{"formula": "GaMo4C2As", "sg": "No. 187", "case": "keeping the V4GaC2As lattice", "xc": "LDA", "density of states within about 0.2 eV of the Fermi level [states/eV per atom]": 0.537}
{"formula": "CdCaC4N4S4", "sg": "No. 5", "xc": "PET-OMAD-S (machine-learned potential)", "remark": "without LO-TO splitting", "highest zone-center phonon [cm-1]": 2029}
{"formula": "Au2CaSi2", "sg": "No. 139", "xc": "rSCAN", "density of states within about 0.2 eV of the Fermi level [states/eV per atom]": 0.258}
{"formula": "VF2Cl2", "sg": "No. 13", "case": "under 4.5 GPa", "xc": "HSE06+D3(BJ)", "calculated band gap [eV]": 1.87}
{"formula": "ZnCdTe2", "sg": "No. 156", "case": "keeping the MgZnTe2 lattice", "xc": "optPBE-vdW", "calculated smallest direct gap [eV]": 0.620}
{"formula": "Hf3GeSn2", "sg": "No. 156", "case": "keeping the Pb3GeSn2 lattice", "xc": "PET-OMAD-S (machine-learned potential)", "remark": "doubtful: a control may not isolate what it is meant to, or may not be quite as described; without LO-TO splitting", "highest zone-center phonon [cm-1]": 197}
{"formula": "Rh2ZrHfSb2", "sg": "No. 160", "xc": "rMGGAC", "hole mass (harmonic mean over directions) [m_e]": 0.387}
{"formula": "InNaRb2F6", "sg": "No. 87", "xc": "HSE06", "remark": "without LO-TO splitting", "highest zone-center phonon [cm-1]": 507}